First-principles data

SrMg2BiSb in P3m1 by r2SCAN+rVV10 => formation energy relative to the convex hull 2 meV per atom, cohesive energy of the solid 3.02 eV per atom, crystal density 5.03 g/cm3, formation energy E_f calculated with spin–orbit coupling (SOC) -0.827 eV per atom
ZrNbMo14 in Cmmm by r²SCAN => ratio of absorption cross-section to particle volume for a small sphere suspended in water at wavelengths of 400 to 700 nm 9.6 μm²/μm³, ratio of absorption cross-section to particle volume for a small sphere suspended in water at wavelengths of 700 to 1350 nm 3.7 μm²/μm³
ScNiRuSn in F-43m by r²SCAN => heat of formation -0.49 eV per atom
Hf2TaCo2 in Immm by r²SCAN => avg. Bader vol. (Hf) 14.8 Å^3, avg. Bader vol. (Ta) 18.2 Å^3, avg. Bader vol. (Co) 17.2 Å^3